Computed values

Mn3Al2Si3 [#2] | r²SCAN | relative change in magnetic moment per unit volumetric strain, (dM/M)/(dV/V) 2.89 | incompressibility K 130 GPa
ZrPtP [#187] | r²SCAN | Re ε_r at 633 nm wavelength 13 | imaginary part of the dielectric constant at a wavelength of 633 nm 18
V6O7F5 [#1] | r2SCAN+U | formation energy relative to the convex hull 29 meV atom⁻¹ | volumetric mass density 4.40 g/cm³
LaAuZn2 [F-43m] | r²SCAN | wavelength of the reflectance dip 420 nm | reflectance at the dip 38 %
Ba3Au3Zn2 [Cmcm] | r²SCAN | L* 82 | a* (CIELAB colour) 0.00 | b* coordinate in CIELAB colour space 6 | colour coordinate C* (CIELAB) 6
Ta7Mn6 [#166] | r²SCAN | magnetic moment per atom 0.00 μ_B/atom
Bi3Te4 [#166] | r2SCAN+rVV10 | mean ε2 over 800–2500 nm (interband only, no Drude term) 25
LaPd2Zn [R-3m] | r²SCAN | Re ε_r at 633 nm wavelength -4.4 | imaginary part of the dielectric constant at a wavelength of 633 nm 11
Mn [#161] | r²SCAN | DOS at E_F 0.55 per eV per atom
SrFeRhSi2 [#119] | r²SCAN | relative change in magnetic moment per unit volumetric strain, (dM/M)/(dV/V) 0.46 | incompressibility K 71.8 GPa
C10H18CdO9 [#15] | r2SCAN+rVV10 | average QTAIM charge of Cd 1.42 e | average QTAIM charge of H 0.38 e | average QTAIM charge of C 0.30 e | average QTAIM charge of O -1.26 e
LaPd2Al4Si [#129] | r²SCAN | DOS at E_F 0.38 per eV per atom
FrLiCdSe2 [I-4m2] | r2SCAN+rVV10 | Cd-site V_zz 3.07 ×10²¹ V/m² | EFG asymmetry parameter η at the Cd site 0.00 | Se-site V_zz -13.6 ×10²¹ V/m² | EFG asymmetry parameter η at the Se site 0.94
ScRhIrZn [Pmmm] | r²SCAN | ω_p 5.45 eV | root-mean-square Fermi velocity 6.79 ×10⁵ m/s | ρ·λ 11.6 ×10⁻¹⁶ Ω m² | minimum plasma frequency 5.01 eV | max. plasma freq. 5.90 eV | electrical resistivity times electron mean free path (ρ·λ) for transport along the best axis 10.6 ×10⁻¹⁶ Ω m²
YbPdH3 [Pm-3m] | r²SCAN | spectral reflectance R(λ) at 450 nm 30 % | spectral reflectance R(λ) at 550 nm 31 % | spectral reflectance R(λ) at 633 nm 25 % | spectral reflectance R(λ) at 650 nm 27 %
CsBiFeCl6 [#5] | r2SCAN+U+rVV10 | m_e* (DOS) 11 m₀ | effective density of states for electrons at T = 300 K 9.2e+20 cm⁻³ | energy offset of the next same-spin conduction band 0.15 eV | separation between E_c↑ and E_c↓ 0.43 eV | hole effective mass m_h* 7.8 m₀ | density of states effective mass of holes 3.9 m₀
LaRuIn4 [#51] | r²SCAN | average QTAIM charge of La 1.39 e | average QTAIM charge of Ru -0.98 e | average QTAIM charge of In -0.10 e
A15 Cr3Ge | r²SCAN | imaginary part of the interband dielectric function at 3 eV 20 | imaginary part of the interband dielectric function at 5 eV 10
elpasolite Cs2KInF6 [#225] | r2SCAN with spin–orbit coupling | VB spin splitting 0.00 meV | α (VB spin splitting) 0.00 eV Å | conduction-electron spin splitting 0.00 meV | conduction-band spin-splitting constant α 0.00 eV Å
NiPdVSe4 [#74] | r²SCAN | Ni-site V_zz 0.99 ×10²¹ V/m² | EFG asymmetry parameter η at the Ni site 0.35 | magnitude of the Ni quadrupole coupling constant 3.88 MHz | highest pure quadrupole resonance frequency of nickel 1.98 MHz | V-site V_zz -3.81 ×10²¹ V/m² | EFG asymmetry parameter η at the V site 0.86
Hg3UTe2Cl6 [#14] | r2SCAN+rVV10 | C46 -4.5 GPa
Ti4MnPd [#123] | r²SCAN | d_NN(Ti–Mn) 2.66 Å | d_NN(Ti–Pd) 2.74 Å
Sr2AgGe3 [#69] | r²SCAN | Re ε_r at 633 nm wavelength 12 | imaginary part of the dielectric constant at a wavelength of 633 nm 16
C17H13Cl2NO4 [P-1] | r2SCAN+rVV10 | m_e* (10° from [110]) 4.0 m₀ | m_e* (30° from [1−11]) 19 m₀ | m_e* (8° from [011]) 43 m₀
YAu2Al3 [C2/m] | r²SCAN | d_NN(Au–Al) 2.48 Å | d_NN(Y–Au) 3.15 Å
SbP2 [#12] | r2SCAN+rVV10 | Sb-site V_zz -12.6 ×10²¹ V/m² | EFG asymmetry parameter η at the Sb site 0.03 | magnitude of the Sb quadrupole coupling constant 165 MHz | highest pure quadrupole resonance frequency of antimony 49.6 MHz
BaCu(CO3)F2 [#176] | r2SCAN+U | T_Curie 5.0 K | MFA critical temperature T_c 8.0 K | Curie-Weiss temperature θ_CW 8.0 K | magnon bandwidth W 6.1 meV | stiffness constant D in the magnon dispersion E = Dq² 9.5 meV Å² | exchange constant A 0.04 pJ/m
Ag4PaF10 [I4/m] | r²SCAN | DOS at E_F 0.76 per eV per atom
MgPdIn5 [#123] | r²SCAN | average QTAIM charge of Mg 1.49 e | average QTAIM charge of Pd -0.82 e | average QTAIM charge of In -0.13 e
Cu6IrO8Br [#225] | r2SCAN shifted to the HSE06 gap | n(0) 2.63 | ion-clamped dielectric constant 6.93 | index of refraction at 589 nm 2.94 | optical absorption edge at 1 μm⁻¹ (direct transitions only) 2.48 eV | computed absorption onset relative to the band gap 0.02 eV | optical absorption edge at 10 μm⁻¹ (direct transitions only) 2.88 eV
Sc2NbC2 [R-3m] | r²SCAN | mean Bader basin volume V_Bader of Sc 15.7 Å^3 | mean Bader basin volume V_Bader of Nb 11.3 Å^3 | mean Bader basin volume V_Bader of C 14.7 Å^3
C11H12F3NO2 [#4] | r2SCAN+rVV10 shifted to the HSE06 gap | n(0) 1.65 | ion-clamped dielectric constant 2.71 | index of refraction at 589 nm 1.67 | Δn (long-wavelength limit) 0.111 | Δn at 589 nm 0.121 | Abbe coefficient 32